Computed values

* stannite Cu2HgGeS4 (I-42m), interstitial H: r2SCAN with HSE06 band edges E(+1/0) - E_VBM 1.08 eV, E_CBM - E(+1/0) 0.01 eV